HfLiAu3Hg (space group Cm) | PBEsol | average distance from Au to its 10 nearest neighbors: 2.895 Å | average distance from Li to its 10 nearest neighbors: 2.848 Å